According to HSE06, Cu3AsO6 in C2/c has a theoretical band gap of 1.4 eV. According to r2SCAN+SOC, monoclinic Na₃Cr₂TiTe₆ in C2/m, no. 12 has a magnetic anisotropy constant of 0.70 MJ/m³, a magnetic anisotropy energy of 0.46 meV per magnetic atom, a magnetic anisotropy field of 6.8 T, a magnetic hardness parameter of 3.62 and a bound on the energy product of 13 kJ/m³. According to r2SCAN+rVV10 with HSE06 band edges, cubic ZnS(110) on rhombohedral Bi₂Te₃(0001) has a valence offset (film less substrate) of -1.13 eV and a conduction offset (film less substrate) of 2.19 eV. At the r2SCAN level, orthorhombic Pt₈Au in Immm, no. 71 shows a field gradient Vzz (Au) of 1.55 ×10²¹ V/m², a field gradient's asymmetry (Au) of 0.39, a quadrupole coupling size (Au) of 20.5 MHz and a highest NQR line (Au) of 10.5 MHz. According to r2SCAN with HSE06 band edges, vanadium incorporated on the Mg sublattice in orthorhombic MgSe₂O₅ in Pbcn, no. 60 (Δμ at the growth limit of lowest defect ΔH_f) has a formation energy with Fermi level at valence band top (charge -3) of 12.95 eV. At the r2SCAN level, Au-197 Mossbauer data on hexagonal CuAuSb₃ in P-6c2, no. 188 shows a quadrupole splitting (Au) of -1.48 mm/s, a field gradient Vzz (Au) of -13.9 ×10²¹ V/m² and a field gradient's asymmetry (Au) of 0.00. At the r2SCAN level, trigonal YCu₃(OH)₆Cl₃ in P-3m1, no. 164 (temperature: 300 K) shows a lattice thermal conductivity (c) of 1.2 W/(m K). At the r2SCAN+U level, trigonal BaCoOsO₆ in P312, no. 149 shows a field gradient Vzz (Os) of -24.8 ×10²¹ V/m², a field gradient's asymmetry (Os) of 0.07, a quadrupole coupling size (Os) of 516 MHz and a highest NQR line (Os) of 258 MHz. At the r2SCAN level, monoclinic SrCa₃ in C2/m, no. 12 shows a states at the Fermi level per eV per atom of its element (Sr 4d) of 0.40 and a states at the Fermi level per eV per atom of its element (Ca 3d) of 0.22. At the r2SCAN+rVV10 level, trigonal SrEuAg₂Sb₂ in P-3m1, no. 164 shows an unenhanced Sommerfeld coefficient of 1.32 mJ/(mol K²). At the r2SCAN+rVV10 level, cubic Cu₃VS₄(100) with a monoclinic NbTe₂(10-1) overlayer (remark: this method failed a lab check: work of separation) shows a work of separation of 0.38 J/m². According to r2SCAN with HSE06 band edges, Ti incorporated on the Nb sublattice (TiNb) in hexagonal Ba₄Nb₂O₉ in P6₃/m, no. 176 (Δμ at the growth limit of lowest defect ΔH_f) has a formation energy with Fermi level in mid gap of 0.24 eV. At the r2SCAN level, La6AuZn5 in Immm shows a field gradient Vzz (Au) of 4.46 ×10²¹ V/m², a field gradient's asymmetry (Au) of 0.70, a quadrupole coupling size (Au) of 59.0 MHz and a highest NQR line (Au) of 31.8 MHz. At the r2SCAN+SOC level, orthorhombic VMnP in Pnma, no. 62 shows a magnetic anisotropy constant of 0.030 MJ/m³ and a magnetic anisotropy energy of 0.0067 meV per magnetic atom. According to HSE06, amorphous Sb₂₂Se₇₈ (at.%) (remark: a learned potential made the glass; the network and its density may be an artifact of the potential) has a theoretical gap without tail states of 1.984 eV. At the r2SCAN+rVV10 level, orthorhombic K₂AuTaSe₄ in Fddd, no. 70 shows a field gradient Vzz (Au) of -13.4 ×10²¹ V/m² and a field gradient's asymmetry (Au) of 0.12. At the r2SCAN level, monoclinic PtAuSbO₆ in C2/c, no. 15 shows a formation energy of -0.7 eV per atom. At the r2SCAN level, orthorhombic ThCrB₄ in Pbam, no. 55 shows a Curie Weiss temperature of 327 K. At the r2SCAN with HSE06 band edges level, As on Si's site in open-framework Si (Si24) in Cmcm (site 8f at 0 0.24 0.05, in the growth that favours it most) (remark: further charges may be stable) shows a formation energy with Fermi level in mid gap of 0.59 eV. According to DD-RSH-CAM, an O vacancy (VO) in triclinic HfTiO₄ in P-1, no. 2 (site multiplicity 2, Wyckoff letter i, coordinates 0.29, 0.04, 0.38) (remark: further charges may be stable) has an emission peak if radiative (hole capture at charge +1) of 2.90 eV. At the HSE06+SOC level, p-type transport in monoclinic Re₂SbO₆ in C2/c, no. 15 shows a Seebeck coefficient at 900 K (doping 1e+18 per cm³) of -4 μV/K, a Seebeck coefficient at 900 K (doping 1e+19 per cm³) of -4 μV/K, a Seebeck coefficient at 900 K (doping 1e+20 per cm³) of -5 μV/K and a Seebeck coefficient at 900 K (doping 1e+21 per cm³) of -8 μV/K. According to r2SCAN+rVV10, RbAgOsCl6 in P1 has an electron mass (along a) of 2.3 m_e. According to r2SCAN, tetragonal HfNiIrGa in I-4m2, no. 119 has a field gradient Vzz (Hf) of -4.40 ×10²¹ V/m², a quadrupole coupling size (Hf) of 359 MHz and a highest NQR line (Hf) of 76.9 MHz. According to r2SCAN, orthorhombic Ni₂Pt₂Cu in Immm, no. 71 has a field gradient's asymmetry (Ni) of 0.03, a field gradient Vzz (Pt) of -7.77 ×10²¹ V/m² and a field gradient's asymmetry (Pt) of 0.93.